DFT results

| Crystal | Symmetry | Functional | Maximum site-projected spin moment [μB] |
|---|---|---|---|
| Ca5Fe2Cd | I4/mcm | GGA-PBE | 2.360 |